Task: estimate the PBEsol result for a (111) film of SrBi3 (about 12 Å thick, with Sn for the outermost Bi).
Answer: mean distance to the nearest neighbour 3.297 Å, height between the outermost atoms 8.843 Å and distance from a replaced site to the nearest atom of the rest of the film 3.306 Å

Q: What does PBEsol give for the (0001) surface of alpha-quartz SiO2 (P3121) (7.3 Å film)?
A: The mean distance to the nearest neighbour is 1.588 Å, the distance between the film's outermost nuclei is 6.442 Å and the shortest distance between two atoms is 1.524 Å.

Q: What does PBEsol give for a trigonal AlGa$_{2}$P$_{2}$Sb(11$\bar{2}$0) slab (P3m1, trigonal) (film thickness 6.0 Å)?
A: The mean distance to the nearest neighbour is 2.394 Å, the distance between the film's outermost nuclei is 4.953 Å and the shortest distance between two atoms is 2.323 Å.

Task: estimate the r2SCAN result for the (11-20) surface of HgMgTe2 (R3m) (6.9 Å film).
Answer: mean distance to the nearest neighbour 2.766 Å, distance between the film's outermost nuclei 5.078 Å and shortest distance between two atoms 2.740 Å

Task: estimate the PBE result for an orthorhombic Cu$_{3}$Ni(110) slab (Pmmm, orthorhombic) (film thickness 4.1 Å).
Answer: mean distance to the nearest neighbour 2.472 Å, distance between the film's outermost nuclei 2.111 Å and shortest distance between two atoms 2.372 Å

Task: estimate the PBE result for the (11-20) surface of Hg2Zn2Se2TeS (R3m) (4.3 Å film).
Answer: mean distance to the nearest neighbour 2.448 Å, distance between the film's outermost nuclei 2.799 Å and shortest distance between two atoms 2.272 Å

Q: What does PBE give for a (0001) film of cobalt (Co) (thickness ≈ 14 Å, Rh substituted for the outermost Co)?
A: The mean distance to the nearest neighbour is 2.483 Å, the height between the outermost atoms is 12.34 Å and the distance from a replaced site to the nearest atom of the rest of the film is 2.574 Å.

Task: estimate the PBE result for the (110) surface of Fe2CoNi (P4/mmm) (4.1 Å film).
Answer: mean distance to the nearest neighbour 2.375 Å, distance between the film's outermost nuclei 2.200 Å and shortest distance between two atoms 2.366 Å

Task: estimate the PBE result for the (110) surface of AuIn (P4/mmm) (8.0 Å film).
Answer: mean distance to the nearest neighbour 2.977 Å, distance between the film's outermost nuclei 5.430 Å and shortest distance between two atoms 2.977 Å

Task: estimate the PBE result for a sheet of Sn4Se3STe4.
Answer: mean distance to the nearest neighbour 2.776 Å, height between the outermost atoms 3.621 Å, lattice constant a 7.900 Å, lattice constant b 13.81 Å, mean distance from Se to its 3 nearest neighbours 2.752 Å and mean distance from S to its 3 nearest neighbours 2.642 Å

Task: estimate the PBEsol result for the (001) surface of TiSiO4 (P21) (4.8 Å film).
Answer: mean distance to the nearest neighbour 1.646 Å, distance between the film's outermost nuclei 4.119 Å and shortest distance between two atoms 1.536 Å

Q: What does LDA give for a cubic NiSiAs(110) slab (F$\bar{4}$3m, cubic) (film thickness 3.9 Å)?
A: The mean distance to the nearest neighbour is 2.276 Å, the distance between the film's outermost nuclei is 2.353 Å and the shortest distance between two atoms is 2.225 Å.